DFT results

adsorbed Al(CH3) on the (111) surface of iridium, 1.03 nm² cell
functional: rev-vdW-DF2
remark: not checked against measurements; at best metastable in rev-vdW-DF2; a forced packing, past saturation
average formation energy per adsorbate with respect to solid Al, CH4 gas and H2 gas, 12.6 adsorbates/nm²: -0.21 eV

SiH3-covered Mo/Si-terminated tetragonal MoSi2(110), 1.25 nm² cell
functional: rev-vdW-DF2
remark: not checked against measurements
integral formation energy per adsorbate at 6.4 nm⁻², SiH4(g)/H2(g) references: -0.92 eV
integral formation energy per adsorbate at 7.2 nm⁻², SiH4(g)/H2(g) references: -0.77 eV
integral formation energy per adsorbate at 8.0 nm⁻², SiH4(g)/H2(g) references: -0.65 eV

adsorbed CH on the (0001) surface of cobalt, 0.85 nm² cell
functional: RPBE//rev-vdW-DF2
remark: not checked against measurements; the program warned about an electronic state
integral formation energy per adsorbate at 9.4 nm⁻², CH4(g)/H2(g) references: 1.49 eV
integral formation energy per adsorbate at 11.8 nm⁻², CH4(g)/H2(g) references: 1.62 eV

OH on NiSi(111) with mixed Ni/Si termination, 1.16 nm² cell
functional: r2SCAN+rVV10//rev-vdW-DF2
remark: not checked against measurements
integral formation energy per adsorbate at 0.9 nm⁻², H2O(g)/H2(g) references: -1.57 eV
integral formation energy per adsorbate at 3.5 nm⁻², H2O(g)/H2(g) references: -1.52 eV
integral formation energy per adsorbate at 5.2 nm⁻², H2O(g)/H2(g) references: -1.44 eV
integral formation energy per adsorbate at 6.9 nm⁻², H2O(g)/H2(g) references: -1.36 eV
integral formation energy per adsorbate at 8.6 nm⁻², H2O(g)/H2(g) references: -1.26 eV
integral formation energy per adsorbate at 10.4 nm⁻², H2O(g)/H2(g) references: -1.15 eV

adsorbed CH on the (111) surface of nickel, 0.85 nm² cell
functional: RPBE//rev-vdW-DF2
remark: not checked against measurements
integral formation energy per adsorbate at 14.2 nm⁻², CH4(g)/H2(g) references: 1.99 eV
integral formation energy per adsorbate at 15.3 nm⁻², CH4(g)/H2(g) references: 2.08 eV
integral formation energy per adsorbate at 16.5 nm⁻², CH4(g)/H2(g) references: 2.19 eV
integral formation energy per adsorbate at 18.9 nm⁻², CH4(g)/H2(g) references: 2.39 eV

atomic N overlayer on CsCl-type RuSi(110) terminated by both Ru and Si, 0.97 nm² cell
functional: RPBE//rev-vdW-DF2
remark: not checked against measurements; the surface itself rearranges
mean formation energy per adsorbate at 6.2 per nm², against N2(g): 0.39 eV
mean formation energy per adsorbate at 8.2 per nm², against N2(g): 0.43 eV
mean formation energy per adsorbate at 12.3 per nm², against N2(g): 0.52 eV
mean formation energy per adsorbate at 14.4 per nm², against N2(g): 0.64 eV
mean formation energy per adsorbate at 16.5 per nm², against N2(g): 0.71 eV

adsorbed NH on the (0001) surface of ruthenium, 1.02 nm² cell
functional: optB88-vdW//rev-vdW-DF2
remark: a forced packing, past saturation
integral formation energy per adsorbate at 16.7 nm⁻², NH3(g)/H2(g) references: 0.60 eV

CoSi2(110) slab with Co/Si termination and an adsorbed layer of Co atoms, 1.21 nm² cell
functional: RPBE//rev-vdW-DF2
remark: not checked against measurements; the surface itself rearranges; lies above a mixture of thinner and denser layers in rev-vdW-DF2
E_f per adsorbate at 9.9 nm⁻² (average, referenced to bulk Co): -0.07 eV
E_f per adsorbate at 14.8 nm⁻² (average, referenced to bulk Co): 0.13 eV

NH-covered Al-terminated γ-TiAl(110), 1.37 nm² cell
functional: optB88-vdW//rev-vdW-DF2
remark: not checked against measurements; the surface itself rearranges; may be far too high, as forms that rebuild the surface were set aside
integral formation energy per adsorbate at 15.3 nm⁻², NH3(g)/H2(g) references: -0.91 eV

Ti adatom layer on TiN(100) terminated by both N and Ti atoms, 1.07 nm² cell
functional: rev-vdW-DF2
remark: not checked against measurements; lies above a mixture of thinner and denser layers in rev-vdW-DF2
E_f per adsorbate at 3.7 nm⁻² (average, referenced to bulk Ti): 0.87 eV
E_f per adsorbate at 5.6 nm⁻² (average, referenced to bulk Ti): 0.71 eV
E_f per adsorbate at 9.3 nm⁻² (average, referenced to bulk Ti): 0.35 eV

an adlayer of atomic C on Al-terminated Al3Ti(110), 1.4 nm² cell
functional: r2SCAN+rVV10//rev-vdW-DF2
remark: not checked against measurements; the surface itself rearranges
integral formation energy per adsorbate at 10.7 nm⁻², CH4(g)/H2(g) references: 1.90 eV
integral formation energy per adsorbate at 12.1 nm⁻², CH4(g)/H2(g) references: 1.89 eV
integral formation energy per adsorbate at 12.9 nm⁻², CH4(g)/H2(g) references: 1.90 eV

layer of adsorbed acetylacetonate ligands on the Al/Rh-terminated RhAl(110) surface, 1.77 nm² cell, acac: acetylacetonate
functional: r2SCAN+rVV10//rev-vdW-DF2
remark: not checked against measurements; the surface itself rearranges; at best metastable in rev-vdW-DF2
Ē_f per adsorbate (θ = 5.1 nm⁻², zero of energy: CH4(g), H2O(g), H2(g)): 5.50 eV

adlayer of atomic N on N-terminated ε-TaN(10-11), 1.12 nm² cell
functional: rev-vdW-DF2
remark: not checked against measurements; the surface itself rearranges
mean formation energy per adsorbate at 7.1 per nm², against N2(g): -0.47 eV
mean formation energy per adsorbate at 10.7 per nm², against N2(g): 0.16 eV

an adlayer of MoCp on Mo(111), 1.55 nm² cell
functional: rev-vdW-DF2
remark: not checked against measurements
average formation energy per adsorbate with respect to solid Mo, CH4 gas and H2 gas, 4.5 adsorbates/nm²: 4.48 eV

F-adsorbed RhSi(011) (MnP-type, Si-terminated, axes b < a < c), 1.58 nm² cell
functional: RPBE//rev-vdW-DF2
remark: not checked against measurements; the surface itself rearranges; lies above a mixture of thinner and denser layers in rev-vdW-DF2; may be far too high, as forms that rebuild the surface were set aside
mean formation energy per adsorbate at 10.1 per nm², against F2(g): -3.40 eV

layer of adsorbed CH3O on Si-terminated C49 TiSi2(021) (lattice parameters a < c < b), 1.36 nm² cell
functional: RPBE//rev-vdW-DF2
remark: not checked against measurements
Ē_f per adsorbate (θ = 0.7 nm⁻², zero of energy: CH4(g), H2O(g), H2(g)): 0.39 eV
Ē_f per adsorbate (θ = 3.7 nm⁻², zero of energy: CH4(g), H2O(g), H2(g)): 0.62 eV
Ē_f per adsorbate (θ = 5.2 nm⁻², zero of energy: CH4(g), H2O(g), H2(g)): 0.66 eV
Ē_f per adsorbate (θ = 7.4 nm⁻², zero of energy: CH4(g), H2O(g), H2(g)): 0.80 eV